First-principles data

single aluminum adatom on aluminum (111) with zirconium on a quarter of the top-layer lattice sites | PBEsol (remark: not checked against measurements; the added element's arrangement is assumed) | minimum activation energy for surface diffusion by hopping: 0.148 eV